{"formula": "YCoRu2Ga4", "sg": "#166", "xc": "r²SCAN", "remark": "metallic, and in good metals electrons carry most of the heat", "Pugh ratio (K/G)": 2.14, "longitudinal sound velocity v_L [km s⁻¹]": 4.94, "transverse speed of sound [km s⁻¹]": 2.65, "average elastic wave velocity v_m [km s⁻¹]": 2.96, "θ_Debye [K]": 351, "minimum lattice thermal conductivity [W/mK]": 0.91}
{"formula": "TlAlF4", "sg": "#123", "xc": "r²SCAN", "Pugh ratio (K/G)": 2.15, "longitudinal sound velocity v_L [km s⁻¹]": 4.29, "transverse speed of sound [km s⁻¹]": 2.30, "average elastic wave velocity v_m [km s⁻¹]": 2.57, "θ_Debye [K]": 317, "minimum lattice thermal conductivity [W/mK]": 0.85}
{"formula": "NbIr3Al2", "sg": "#123", "xc": "r²SCAN", "remark": "metallic, and in good metals electrons carry most of the heat", "Pugh ratio (K/G)": 1.80, "longitudinal sound velocity v_L [km s⁻¹]": 5.70, "transverse speed of sound [km s⁻¹]": 3.22, "average elastic wave velocity v_m [km s⁻¹]": 3.58, "θ_Debye [K]": 440, "minimum lattice thermal conductivity [W/mK]": 1.2}
{"formula": "MgGaRhO4", "sg": "#74", "xc": "r²SCAN", "Pugh ratio (K/G)": 2.40, "longitudinal sound velocity v_L [km s⁻¹]": 7.24, "transverse speed of sound [km s⁻¹]": 3.75, "average elastic wave velocity v_m [km s⁻¹]": 4.20, "θ_Debye [K]": 572, "minimum lattice thermal conductivity [W/mK]": 1.7}
{"formula": "LaNiRhGa", "sg": "#160", "xc": "r²SCAN", "remark": "metallic, and in good metals electrons carry most of the heat", "Pugh ratio (K/G)": 2.93, "longitudinal sound velocity v_L [km s⁻¹]": 3.95, "transverse speed of sound [km s⁻¹]": 1.91, "average elastic wave velocity v_m [km s⁻¹]": 2.15, "θ_Debye [K]": 239, "minimum lattice thermal conductivity [W/mK]": 0.60}
{"formula": "InGa4S7", "sg": "#31", "xc": "r2SCAN+rVV10", "Pugh ratio (K/G)": 1.49, "longitudinal sound velocity v_L [km s⁻¹]": 3.79, "transverse speed of sound [km s⁻¹]": 2.25, "average elastic wave velocity v_m [km s⁻¹]": 2.50, "θ_Debye [K]": 260, "minimum lattice thermal conductivity [W/mK]": 0.56}
{"formula": "LaCrSe3", "sg": "#62", "xc": "r²SCAN", "Pugh ratio (K/G)": 1.82, "longitudinal sound velocity v_L [km s⁻¹]": 4.57, "transverse speed of sound [km s⁻¹]": 2.58, "average elastic wave velocity v_m [km s⁻¹]": 2.87, "θ_Debye [K]": 301, "minimum lattice thermal conductivity [W/mK]": 0.67}
{"formula": "Ca8N4Se", "sg": "F-43m", "xc": "r²SCAN", "Pugh ratio (K/G)": 4.17, "longitudinal sound velocity v_L [km s⁻¹]": 5.25, "transverse speed of sound [km s⁻¹]": 2.24, "average elastic wave velocity v_m [km s⁻¹]": 2.53, "θ_Debye [K]": 265, "minimum lattice thermal conductivity [W/mK]": 0.67}
{"formula": "MgTa4Ru5", "sg": "#123", "xc": "r²SCAN", "remark": "metallic, and in good metals electrons carry most of the heat", "Pugh ratio (K/G)": 2.71, "longitudinal sound velocity v_L [km s⁻¹]": 4.86, "transverse speed of sound [km s⁻¹]": 2.42, "average elastic wave velocity v_m [km s⁻¹]": 2.71, "θ_Debye [K]": 323, "minimum lattice thermal conductivity [W/mK]": 0.86}
{"formula": "ScCrIr4Ga2", "sg": "#123", "xc": "r²SCAN", "remark": "metallic, and in good metals electrons carry most of the heat", "Pugh ratio (K/G)": 2.35, "longitudinal sound velocity v_L [km s⁻¹]": 4.97, "transverse speed of sound [km s⁻¹]": 2.59, "average elastic wave velocity v_m [km s⁻¹]": 2.90, "θ_Debye [K]": 355, "minimum lattice thermal conductivity [W/mK]": 0.95}
{"formula": "CsMnCl3·2H2O", "sg": "#54", "xc": "r2SCAN+U", "Pugh ratio (K/G)": 2.18, "longitudinal sound velocity v_L [km s⁻¹]": 3.29, "transverse speed of sound [km s⁻¹]": 1.75, "average elastic wave velocity v_m [km s⁻¹]": 1.96, "θ_Debye [K]": 226, "minimum lattice thermal conductivity [W/mK]": 0.57}
{"formula": "Sc3Zn2Ga3", "sg": "#63", "xc": "r²SCAN", "remark": "metallic, and in good metals electrons carry most of the heat", "Pugh ratio (K/G)": 1.47, "longitudinal sound velocity v_L [km s⁻¹]": 5.59, "transverse speed of sound [km s⁻¹]": 3.34, "average elastic wave velocity v_m [km s⁻¹]": 3.70, "θ_Debye [K]": 420, "minimum lattice thermal conductivity [W/mK]": 0.99}
{"formula": "CuGaAlO4", "sg": "#91", "xc": "r²SCAN", "Pugh ratio (K/G)": 2.35, "longitudinal sound velocity v_L [km s⁻¹]": 7.71, "transverse speed of sound [km s⁻¹]": 4.02, "average elastic wave velocity v_m [km s⁻¹]": 4.49, "θ_Debye [K]": 626, "minimum lattice thermal conductivity [W/mK]": 1.9}
{"formula": "HfTiO4", "sg": "P21212", "xc": "r²SCAN", "Pugh ratio (K/G)": 2.42, "longitudinal sound velocity v_L [km s⁻¹]": 6.89, "transverse speed of sound [km s⁻¹]": 3.56, "average elastic wave velocity v_m [km s⁻¹]": 3.98, "θ_Debye [K]": 529, "minimum lattice thermal conductivity [W/mK]": 1.6}
{"formula": "Y8ZnIn3", "sg": "P63mc", "xc": "r²SCAN", "remark": "metallic, and in good metals electrons carry most of the heat", "Pugh ratio (K/G)": 2.08, "longitudinal sound velocity v_L [km s⁻¹]": 4.05, "transverse speed of sound [km s⁻¹]": 2.19, "average elastic wave velocity v_m [km s⁻¹]": 2.45, "θ_Debye [K]": 240, "minimum lattice thermal conductivity [W/mK]": 0.51}
{"formula": "TiV2PtN", "sg": "#123", "xc": "r²SCAN", "remark": "metallic, and in good metals electrons carry most of the heat", "Pugh ratio (K/G)": 1.68, "longitudinal sound velocity v_L [km s⁻¹]": 6.47, "transverse speed of sound [km s⁻¹]": 3.73, "average elastic wave velocity v_m [km s⁻¹]": 4.14, "θ_Debye [K]": 528, "minimum lattice thermal conductivity [W/mK]": 1.4}
{"formula": "K3LiSiO4", "sg": "#14", "xc": "r²SCAN", "Pugh ratio (K/G)": 2.04, "longitudinal sound velocity v_L [km s⁻¹]": 5.05, "transverse speed of sound [km s⁻¹]": 2.75, "average elastic wave velocity v_m [km s⁻¹]": 3.07, "θ_Debye [K]": 368, "minimum lattice thermal conductivity [W/mK]": 0.96}
{"formula": "La3AlSe6", "sg": "#36", "xc": "r2SCAN+rVV10", "Pugh ratio (K/G)": 2.48, "longitudinal sound velocity v_L [km s⁻¹]": 3.98, "transverse speed of sound [km s⁻¹]": 2.04, "average elastic wave velocity v_m [km s⁻¹]": 2.28, "θ_Debye [K]": 221, "minimum lattice thermal conductivity [W/mK]": 0.47}
{"formula": "Cr2N", "sg": "#60", "xc": "r²SCAN", "Pugh ratio (K/G)": 1.24, "longitudinal sound velocity v_L [km s⁻¹]": 7.22, "transverse speed of sound [km s⁻¹]": 4.50, "average elastic wave velocity v_m [km s⁻¹]": 4.96, "θ_Debye [K]": 676, "minimum lattice thermal conductivity [W/mK]": 1.9}
{"formula": "NiFeO(PO4)", "sg": "#62", "xc": "r2SCAN+U", "Pugh ratio (K/G)": 2.45, "longitudinal sound velocity v_L [km s⁻¹]": 7.39, "transverse speed of sound [km s⁻¹]": 3.80, "average elastic wave velocity v_m [km s⁻¹]": 4.26, "θ_Debye [K]": 573, "minimum lattice thermal conductivity [W/mK]": 1.7}
{"formula": "weberite-type Pr3NbO7", "xc": "r²SCAN", "Pugh ratio (K/G)": 1.78, "longitudinal sound velocity v_L [km s⁻¹]": 6.06, "transverse speed of sound [km s⁻¹]": 3.44, "average elastic wave velocity v_m [km s⁻¹]": 3.82, "θ_Debye [K]": 465, "minimum lattice thermal conductivity [W/mK]": 1.2}
{"formula": "Cr6BC3", "sg": "#38", "xc": "r²SCAN", "remark": "metallic, and in good metals electrons carry most of the heat", "Pugh ratio (K/G)": 1.34, "longitudinal sound velocity v_L [km s⁻¹]": 8.11, "transverse speed of sound [km s⁻¹]": 4.96, "average elastic wave velocity v_m [km s⁻¹]": 5.48, "θ_Debye [K]": 778, "minimum lattice thermal conductivity [W/mK]": 2.3}
{"formula": "Na2NpGeO6", "sg": "#84", "xc": "r²SCAN", "Pugh ratio (K/G)": 4.70, "longitudinal sound velocity v_L [km s⁻¹]": 3.98, "transverse speed of sound [km s⁻¹]": 1.62, "average elastic wave velocity v_m [km s⁻¹]": 1.84, "θ_Debye [K]": 228, "minimum lattice thermal conductivity [W/mK]": 0.70}
{"formula": "SrLa4Te5", "sg": "I4/mmm", "xc": "r2SCAN+rVV10", "remark": "metallic, and in good metals electrons carry most of the heat", "Pugh ratio (K/G)": 2.22, "longitudinal sound velocity v_L [km s⁻¹]": 3.77, "transverse speed of sound [km s⁻¹]": 2.00, "average elastic wave velocity v_m [km s⁻¹]": 2.23, "θ_Debye [K]": 205, "minimum lattice thermal conductivity [W/mK]": 0.41}